formula & case & method & remark & result \\
\hline
H-terminated Si(100)-(2×1) with one H per dimer atom & reaction Si-H* + BMe3 → Si-BMe2* + CH4 (ligand exchange on a hydrogen-ended surface), lateral cell size 1.18 nm² & transition-state theory on rev-vdW-DF2//r²SCAN+rVV10 & not checked against measurements & log10 of the rate constant of crossing the barrier in s⁻¹ (from the adsorbed state, 300 °C) 2.2; log10 of the rate constant of crossing the barrier in s⁻¹ (from the adsorbed state, 400 °C) 3.4 \\
Ge(100)-(2×1) with OH-Ge-Ge-H dimers, all oriented the same way along the row & reaction O-H* + AlMe2(OiPr) → O-AlMe(OiPr)* + CH4 (first ligand exchange), lateral cell area of 1.28 nm² & transition-state theory on rev-vdW-DF2//r²SCAN+rVV10 & r2SCAN+rVV10 missed its lab check on barriers & log10 of the rate constant of crossing the barrier in s⁻¹ (from the adsorbed state, 100 °C) 2.4; log10 of the rate constant of crossing the barrier in s⁻¹ (from the adsorbed state, 200 °C) 4.7; log10 of the rate constant of crossing the barrier in s⁻¹ (from the adsorbed state, 300 °C) 6.2; log10 of the rate constant of crossing the barrier in s⁻¹ (from the adsorbed state, 400 °C) 7.3 \\
YF$_3$(010) facet & ligand transfer F* + AlCl(CH3)2 → Cl* + AlF(CH3)2, which hands Cl to a top Y atom (originally bonded to 8 F), A = 1.66 nm² per surface cell & transition-state theory on r²SCAN+rVV10 & this method missed its lab check on barriers; a higher saddle may lie on the way; a lower path may exist; the products lie above the transition state & log10 of the rate constant of crossing the barrier in s⁻¹ (from the adsorbed state, 150 °C) 8.6; log10 of the rate constant of crossing the barrier in s⁻¹ (from the adsorbed state, 250 °C) 9.4; log10 of the rate constant of crossing the barrier in s⁻¹ (from the adsorbed state, 350 °C) 9.9 \\
amorphous HfO2 with 6.7 OH per nm² & reaction O-AlCl2* + H2O → O-AlCl(OH)* + HCl (co-reactant's ligand exchange; following O-H* + AlCl3 → O-AlCl2* + HCl; the grafted Al is bonded to one O and one OH of the surface), 1.19 nm² cell & transition-state theory on rev-vdW-DF2//r²SCAN+rVV10 & r2SCAN+rVV10 missed its lab check on barriers; a lower path may exist; one patch of a glass that a learned potential made; the barrier may be largely the molecule's release from another site; the products lie above the transition state & log10 of the rate constant of crossing the barrier in s⁻¹ (from the adsorbed state, 300 °C) 4.1; log10 of the rate constant of crossing the barrier in s⁻¹ (from the adsorbed state, 400 °C) 5.5 \\
amorphous Si$_3$N$_4$ surface terminated with 4.3 NH$_2$ and 4.3 NH per nm² & etch step (*N)2(*NH)SiF + HF(g) + HF(g) → (*N)2SiF2 + *NH2 + HF(g) (HF breaking the Si-N back bond (to *NH), with a second HF as the proton's relay), Si site with initial bond lengths Si-F 1.61 Å and Si-N 1.70, 1.78, 1.82 Å, breaking the 1.70 Å bond, 1.16 nm² cell & transition-state theory on HSE06-D3(BJ)//r²SCAN+rVV10 & r2SCAN+rVV10 missed its lab check on barriers; a higher saddle may lie on the way; a proton is already shared or passed in the adsorbed state; its edge-sharing tetrahedra may be unusually reactive; one patch of a glass that a learned potential made; one site of one small amorphous model; the path runs on past a lower adduct; the products lie above the transition state; the saddle covers only a later part of the step; the surface is metastable, as it has a lower form & log10 of the rate constant of crossing the barrier in s⁻¹ (from the adsorbed state, 25 °C) -28.9; log10 of the rate constant of crossing the barrier in s⁻¹ (from the adsorbed state, 250 °C) -10.8; log10 of the rate constant of crossing the barrier in s⁻¹ (from the adsorbed state, 600 °C) -1.1 \\
HfOF$_2$ (amorphous) & ligand transfer F* + Al(CH3)3 → CH3* + AlF(CH3)2, which hands CH3 to a top Hf atom (originally bonded to 6 F), A = 1.39 nm² per surface cell & transition-state theory on r²SCAN+rVV10 & this method missed its lab check on barriers; a higher saddle may lie on the way; one site of one small amorphous model; the barrier may be largely the molecule's release from another site; the products lie above the transition state & log10 of the rate constant of crossing the barrier in s⁻¹ (from the adsorbed state, 150 °C) 6.7; log10 of the rate constant of crossing the barrier in s⁻¹ (from the adsorbed state, 250 °C) 7.8; log10 of the rate constant of crossing the barrier in s⁻¹ (from the adsorbed state, 350 °C) 8.5 \\
low-cristobalite SiO$_2$(101) carrying 4.9 single (Q³) SiOH groups per 100 Å² & reaction O-H* + Ge(OEt)4 → O-Ge(OEt)3* + EtOH (first ligand exchange), lateral cell size 1.63 nm² & transition-state theory on HSE06-D3(BJ)//r²SCAN+rVV10 & r2SCAN+rVV10 missed its lab check on barriers & log10 of the rate constant of crossing the barrier in s⁻¹ (from the adsorbed state, 100 °C) -0.1; log10 of the rate constant of crossing the barrier in s⁻¹ (from the adsorbed state, 200 °C) 2.5; log10 of the rate constant of crossing the barrier in s⁻¹ (from the adsorbed state, 300 °C) 4.1; log10 of the rate constant of crossing the barrier in s⁻¹ (from the adsorbed state, 400 °C) 5.3 \\
clean RuO$_2$(110) & reaction H2 → H* + H* (dissociative adsorption), lateral cell area of 1.18 nm² & transition-state theory on r²SCAN+rVV10 & this method missed its lab check on barriers; r2SCAN+rVV10's magnetism here may be an artefact & log10 of the rate constant of crossing the barrier in s⁻¹ (from the adsorbed state, 300 °C) 9.6; log10 of the rate constant of crossing the barrier in s⁻¹ (from the adsorbed state, 400 °C) 10.0 \\
otherwise clean GaN(10$\bar{1}$0) having one scandium atom in the nearest like top site not bonded to the site & reaction CH3* + H* → CH4(g) (recombinative desorption) at two bonded surface atoms (Ga-CH3 and N-H), lateral cell area of 1.32 nm² & transition-state theory on RPBE//r²SCAN+rVV10 & r2SCAN+rVV10 missed its lab check on barriers & log10 of the rate constant of crossing the barrier in s⁻¹ (700 °C) 1.5; log10 of the rate constant of crossing the barrier in s⁻¹ (900 °C) 3.5; log10 of the rate constant of crossing the barrier in s⁻¹ (1100 °C) 4.9 \\
otherwise clean Ge(001)-2×1 & reaction F* + H* → HF(g) (recombinative desorption) at neighbouring atoms of two dimers in one row (Ge-F and Sn-H), 2.56 nm² cell & transition-state theory on r²SCAN+rVV10 & this method missed its lab check on barriers & log10 of the rate constant of crossing the barrier in s⁻¹ (300 °C) 1.3; log10 of the rate constant of crossing the barrier in s⁻¹ (400 °C) 3.1; log10 of the rate constant of crossing the barrier in s⁻¹ (500 °C) 4.3 \\
clean GaP(110) & etch step HF(g) → F (on 1 Ga) + H (on 1 P) (HF splitting its H-F bond, starting over Ga and P), A = 1.25 nm² per surface cell & transition-state theory on r²SCAN+rVV10 & not checked against measurements & log10 of the rate constant of crossing the barrier in s⁻¹ (from the adsorbed state, 25 °C) 11.6; log10 of the rate constant of crossing the barrier in s⁻¹ (from the adsorbed state, 250 °C) 12.0; log10 of the rate constant of crossing the barrier in s⁻¹ (from the adsorbed state, 600 °C) 12.2 \\
bare monoclinic ZrO2(-111) & reaction TiCl3* → TiCl2* + Cl* (further dissociation; following TiCl4 → TiCl3* + Cl*; the grafted Ti is bonded to two O of the surface), 1.33 nm² cell & transition-state theory on ωB97M-V//r²SCAN+rVV10 & not checked against measurements & log10 of the rate constant of crossing the barrier in s⁻¹ (100 °C) 11.4; log10 of the rate constant of crossing the barrier in s⁻¹ (200 °C) 11.6; log10 of the rate constant of crossing the barrier in s⁻¹ (300 °C) 11.8; log10 of the rate constant of crossing the barrier in s⁻¹ (400 °C) 11.9 \\